DFT results

monoclinic SnSi$_5$Ge$_3$C$_3$ (Cm, no. 8); DFT-PBE; volume 17 Å³/atom
NaBeAs (P63/mmc), (11-20) surface, 9.6 Å film; PET-OMAD-S (machine-learned potential); surface energy 0.9 J/m2
ZrSi2 (Cmcm), (001) surface, 9.1 Å film; DFT-PBEsol; work function 4.4 eV; vs experimental value: ZrSi2 (Cmcm): work function = 4.1 eV
MoC, (10-10)-cut slab, about 8 Å thick; DFT-PBE; density of states within about 0.2 eV of the Fermi level 0.391 states/eV per atom